DFT results

According to LDA on r2SCAN+rVV10 geometries, an isolated slab with 5 metal-atom layers built from bulk ferroelectric Pca21 HfO₂ in the (111) orientation (polar axis ∥ c, double-sided H₂O adsorption at 3 per 45 Å² per face) (remark: the same calculation in r2SCAN+rVV10 missed its lab check; includes the effect of the field from its faces' net charge) has a ΔE_ads per H₂O vs. the bare slab (exothermic if negative) of -1.725 eV.

According to HSE06 on r2SCAN+rVV10 geometries, an isolated slab with 6 metal-atom layers built from bulk ferroelectric Pca21 Hf₀.₅Zr₀.₅O₂ in the (001) orientation (1 O²⁻ per 53 Å² in excess on the positive surface with an equal deficit on the negative surface, 1×2 cell, Hf and Zr occupying alternate planes, polar along c) (remark: not checked against measurements; it may have no barrier to the lower form; rough, as the bare film leaves this phase; only metastable) has a surface charge-pair formation energy E_f with respect to the clean film (per pair, negative when favoured) of 2.424 eV.

At the HSE06 on r2SCAN+rVV10 geometries level, an isolated slab with 2 metal-atom layers built from bulk ferroelectric Pca21 ZrO₂ in the (001) orientation (polar c axis, 27 Å² surface cell with 2 H₂O adsorbed per face and 1 H⁺ moved from the P+ face to the P− face) (remark: not checked against measurements; rough, as the bare film leaves this phase) shows a total adsorption energy E_ads of H₂O per cell, referenced to the clean film (negative = exothermic) of -4.203 eV.